Simulation summary

Calculations on the W-Rh compound WRh5 [Cmmm] with r²SCAN yield a modulus of rigidity (G) of 161 GPa, a Young modulus of 407 GPa, a Poisson ratio (ν) of 0.27, a ρ of 13.8 g/cm³, a bulk modulus B of 290 GPa and an A^U of 0.32.
With r²SCAN, we obtain for Ca3P2F [C2/c] a modulus of rigidity (G) of 25.0 GPa, a Young modulus of 63.3 GPa, a Poisson ratio (ν) of 0.27, a ρ of 2.50 g/cm³, a bulk modulus B of 45.0 GPa and an A^U of 1.3.
As measured, Pt3Al (phase not stated) has a density of 17.453 g/cm³ (X-ray). With r²SCAN, we obtain for the Pt-Al compound Pt3Al [Pm-3m] a modulus of rigidity (G) of 101 GPa, a Young modulus of 266 GPa, a Poisson ratio (ν) of 0.32, a ρ of 17.3 g/cm³, a bulk modulus B of 248 GPa and an A^U of 0.26.
With r²SCAN, we obtain for the Mg-Ag-Au compound Mg4AgAu3 [R-3m] a modulus of rigidity (G) of 32.5 GPa, a Young modulus of 86.5 GPa, a Poisson ratio (ν) of 0.33, a ρ of 9.38 g/cm³, a bulk modulus B of 85.8 GPa and an A^U of 2.5.
With r²SCAN, we obtain for the Na-Li-Sn compound Na2Li5Sn4 [R-3m] a modulus of rigidity (G) of 11.6 GPa, a Young modulus of 30.0 GPa, a Poisson ratio (ν) of 0.30, a ρ of 3.61 g/cm³, a bulk modulus B of 24.9 GPa and an A^U of 2.4.
Calculations on Ag3PdF6 [P21/c] with r²SCAN yield a modulus of rigidity (G) of 8.8 GPa, a Young modulus of 25.2 GPa, a Poisson ratio (ν) of 0.43, a ρ of 6.26 g/cm³, a bulk modulus B of 59.4 GPa and an A^U of 1.6.
Calculations on the Ca-Y-Ag-Zn compound CaYAgZn [P4mm] with r²SCAN yield a modulus of rigidity (G) of 26.5 GPa, a Young modulus of 67.6 GPa, a Poisson ratio (ν) of 0.27, a ρ of 5.24 g/cm³, a bulk modulus B of 49.6 GPa and an A^U of 0.12.
With r²SCAN, we obtain for the Ti-Fe-Rh-Ga compound TiFeRhGa [F-43m] a modulus of rigidity (G) of 114 GPa, a Young modulus of 283 GPa, a Poisson ratio (ν) of 0.24, a ρ of 8.74 g/cm³, a bulk modulus B of 184 GPa and an A^U of 0.05.
With r²SCAN, we obtain for the titanium ruthenium silicide TiRu6Si5 [Cmmm] a modulus of rigidity (G) of 120 GPa, a Young modulus of 313 GPa, a Poisson ratio (ν) of 0.31, a ρ of 8.71 g/cm³, a bulk modulus B of 275 GPa and an A^U of 0.60.
Calculations on NiTa2Te2O10 [P-1] with r2SCAN+U yield a modulus of rigidity (G) of 59.6 GPa, a Young modulus of 142 GPa, a Poisson ratio (ν) of 0.19, a ρ of 7.35 g/cm³, a bulk modulus B of 73.6 GPa and an A^U of 0.90.
Calculations on the Fe-Ni-Rh compound Fe2Ni8Rh [C2/m] with r²SCAN yield a modulus of rigidity (G) of 97.5 GPa, a Young modulus of 254 GPa, a Poisson ratio (ν) of 0.30, a ρ of 9.28 g/cm³, a bulk modulus B of 215 GPa and an A^U of 1.1.
Calculations on D019 WCo3 [P63/mmc] with r²SCAN yield a modulus of rigidity (G) of 133 GPa, a Young modulus of 340 GPa, a Poisson ratio (ν) of 0.28, a ρ of 13 g/cm³, a bulk modulus B of 254 GPa and an A^U of 0.18.
With r2SCAN+U, we obtain for the magnesium zinc nickel oxide Mg14ZnNiO16 [P4/mmm] a modulus of rigidity (G) of 129 GPa, a Young modulus of 309 GPa, a Poisson ratio (ν) of 0.20, a ρ of 4.02 g/cm³, a bulk modulus B of 171 GPa and an A^U of 0.14.
With r²SCAN, we obtain for SrCu2Zn5 [Immm] a modulus of rigidity (G) of 25.1 GPa, a Young modulus of 66.6 GPa, a Poisson ratio (ν) of 0.33, a ρ of 6.51 g/cm³, a bulk modulus B of 64.0 GPa and an A^U of 0.49.
Experiment gives CeFe4P12 (Im-3) a bulk modulus of 162 GPa (filled skutterudite, high-pressure X-ray diffraction). With r²SCAN, we obtain for skutterudite CeFe4P12 a modulus of rigidity (G) of 145 GPa, a Young modulus of 339 GPa, a Poisson ratio (ν) of 0.17, a ρ of 5.22 g/cm³, a bulk modulus B of 169 GPa and an A^U of 0.01.
Calculations on YScZnAl [F-43m] with r²SCAN yield a modulus of rigidity (G) of 46.9 GPa, a Young modulus of 116 GPa, a Poisson ratio (ν) of 0.23, a ρ of 4.47 g/cm³, a bulk modulus B of 72.7 GPa and an A^U of 1.8.
Calculations on the scandium selenide ScSe2 [C2/m] with r²SCAN yield a modulus of rigidity (G) of 30.3 GPa, a Young modulus of 79.1 GPa, a Poisson ratio (ν) of 0.31, a ρ of 4.85 g/cm³, a bulk modulus B of 66.2 GPa and an A^U of 1.3.
With r²SCAN, we obtain for the calcium germanide Ca3Ge5 [P-62m] a modulus of rigidity (G) of 34.4 GPa, a Young modulus of 82.5 GPa, a Poisson ratio (ν) of 0.20, a ρ of 4.27 g/cm³, a bulk modulus B of 45.9 GPa and an A^U of 0.00.
Calculations on the barium magnesium rhodium oxide Ba3MgRh2O9 [P63/mmc] with r²SCAN yield a modulus of rigidity (G) of 55.4 GPa, a Young modulus of 143 GPa, a Poisson ratio (ν) of 0.30, a ρ of 6.42 g/cm³, a bulk modulus B of 117 GPa and an A^U of 0.27.
Calculations on the barium hafnium selenide BaHfSe3 [P-1] with r2SCAN+rVV10 yield a modulus of rigidity (G) of 14.8 GPa, a Young modulus of 39.4 GPa, a Poisson ratio (ν) of 0.33, a ρ of 6.48 g/cm³, a bulk modulus B of 37.6 GPa and an A^U of 7.4.
With r²SCAN, we obtain for Y4SiS3 [I4/mmm] a modulus of rigidity (G) of 59.3 GPa, a Young modulus of 145 GPa, a Poisson ratio (ν) of 0.23, a ρ of 4.49 g/cm³, a bulk modulus B of 88.6 GPa and an A^U of 0.75.
Calculations on C12H36AgBiI12N4 [P-1] with r2SCAN+rVV10 yield a modulus of rigidity (G) of 6.7 GPa, a Young modulus of 17.3 GPa, a Poisson ratio (ν) of 0.29, a ρ of 3.54 g/cm³, a bulk modulus B of 13.6 GPa and an A^U of 0.99.
With r²SCAN, we obtain for Rh8Zn [I4/mmm] a modulus of rigidity (G) of 120 GPa, a Young modulus of 309 GPa, a Poisson ratio (ν) of 0.29, a ρ of 11.9 g/cm³, a bulk modulus B of 245 GPa and an A^U of 0.28.
Calculations on the yttrium iridium oxide Y3IrO7 [P21/m] with r²SCAN yield a modulus of rigidity (G) of 82.3 GPa, a Young modulus of 210 GPa, a Poisson ratio (ν) of 0.28, a ρ of 6.76 g/cm³, a bulk modulus B of 151 GPa and an A^U of 0.29.